r2SCAN+rVV10 gives an unsupported 6-cation-layer ZrO2 (001) slab cleaved from the antipolar Pbca phase (indexed on a 10.1 × 5.3 × 5.1 Å cell, bare, doped with 2 N for O and 1 O vacancy per 53 Å² cell, dopants in the outermost cation layer) (remark: not checked against measurements; includes a lasting rearrangement of the host) a solution energy (taking up NH3 and giving off H2O) of 2.596 eV per N and a change on doping in the vacuum-level step (face near the dopants minus far face) of 0.32 eV.